DFT results

When LaCu₄AsP₂ (P4/nmm) is calculated with r²SCAN, the absorption of a small sphere in water (400 to 700 nm) is 10 μm²/μm³ and the absorption of a small sphere in water (700 to 1350 nm) is 3.1 μm²/μm³.
When Sr3LaPd8 (R3m) is calculated with r²SCAN, the absorption of a small sphere in water (400 to 700 nm) is 17 μm²/μm³ and the absorption of a small sphere in water (700 to 1350 nm) is 4.7 μm²/μm³.
We ran r²SCAN on Ba₂Pd₁₇ (R3̄m) and found that its absorption of a small sphere in water (400 to 700 nm) is 20 μm²/μm³ and its absorption of a small sphere in water (700 to 1350 nm) is 4.9 μm²/μm³.
We ran r²SCAN on Sc₆Sn₂P (P6̄2m) and found that its absorption of a small sphere in water (400 to 700 nm) is 18 μm²/μm³ and its absorption of a small sphere in water (700 to 1350 nm) is 6.0 μm²/μm³.
When Ni₃Zn (Cmmm) is calculated with r²SCAN, the absorption of a small sphere in water (400 to 700 nm) is 19 μm²/μm³ and the absorption of a small sphere in water (700 to 1350 nm) is 3.9 μm²/μm³.
We ran r²SCAN on SrCaAg₂Zn₂ (P3̄m1) and found that its absorption of a small sphere in water (400 to 700 nm) is 23 μm²/μm³ and its absorption of a small sphere in water (700 to 1350 nm) is 6.1 μm²/μm³.
When Y4Zn2InAl (R-3m) is calculated with r²SCAN, the absorption of a small sphere in water (400 to 700 nm) is 14 μm²/μm³ and the absorption of a small sphere in water (700 to 1350 nm) is 3.8 μm²/μm³.
When Ni₄GaP (Pmc2₁) is calculated with r²SCAN, the absorption of a small sphere in water (400 to 700 nm) is 16 μm²/μm³ and the absorption of a small sphere in water (700 to 1350 nm) is 4.8 μm²/μm³.
When Mg₃Ag₄In (R3̄m) is calculated with r²SCAN, the absorption of a small sphere in water (400 to 700 nm) is 11 μm²/μm³ and the absorption of a small sphere in water (700 to 1350 nm) is 5.1 μm²/μm³.
When Sc₂NiIr₃ (R3̄m) is calculated with r²SCAN, the absorption of a small sphere in water (400 to 700 nm) is 11 μm²/μm³ and the absorption of a small sphere in water (700 to 1350 nm) is 3.4 μm²/μm³.
When Sr₂AgIn₃Ga₄ (P4̄m2) is calculated with r²SCAN, the absorption of a small sphere in water (400 to 700 nm) is 13 μm²/μm³ and the absorption of a small sphere in water (700 to 1350 nm) is 5.6 μm²/μm³.
When YPd₁₂In₃ (P4/mmm) is calculated with r²SCAN, the absorption of a small sphere in water (400 to 700 nm) is 16 μm²/μm³ and the absorption of a small sphere in water (700 to 1350 nm) is 5.3 μm²/μm³.
We ran r²SCAN on Mg₃In₂Sn₃ (C2) and found that its absorption of a small sphere in water (400 to 700 nm) is 6.6 μm²/μm³ and its absorption of a small sphere in water (700 to 1350 nm) is 1.8 μm²/μm³.
When PrAuSb₂ (P4/nmm) is calculated with r²SCAN+rVV10, the absorption of a small sphere in water (400 to 700 nm) is 12 μm²/μm³ and the absorption of a small sphere in water (700 to 1350 nm) is 5.2 μm²/μm³.
We ran r²SCAN on Ir₃B₂ (Fdd2) and found that its absorption of a small sphere in water (400 to 700 nm) is 14 μm²/μm³ and its absorption of a small sphere in water (700 to 1350 nm) is 4.7 μm²/μm³.
When Sr2Ir3Al9 (Cmcm) is calculated with r²SCAN, the absorption of a small sphere in water (400 to 700 nm) is 11 μm²/μm³ and the absorption of a small sphere in water (700 to 1350 nm) is 6.6 μm²/μm³.